Compound, System, Functional, Remark, Thermodynamic energy threshold E_thr at 0 K [eV]
gas-phase dissociative ionization e⁻ + AlCl3(NMe3) → AlCl2(NMe3) + Cl⁺ + 2 e⁻, -, CCSD(T)//ωB97X-D3(BJ), not checked against measurements, 18.31
gas-phase ion-pair formation e⁻ + GaF3(NCMe) → GaF2(NCMe)⁺ + F⁻ + e⁻, NCMe: acetonitrile, CCSD(T)//ωB97X-D3(BJ), not checked against measurements, 9.14